Compound, Symmetry, Method, Result
Ag₁₄AuGa, Amm2, r²SCAN, mean atoms-in-molecules (AIM) basin volume for Ag 17.1 Å3; mean atoms-in-molecules (AIM) basin volume for Au 20.2 Å3; mean atoms-in-molecules (AIM) basin volume for Ga 15.3 Å3
La₈Rh₅Au, I4̄, r²SCAN, mean atoms-in-molecules (AIM) basin volume for La 23.7 Å3; mean atoms-in-molecules (AIM) basin volume for Rh 30.1 Å3; mean atoms-in-molecules (AIM) basin volume for Au 32.4 Å3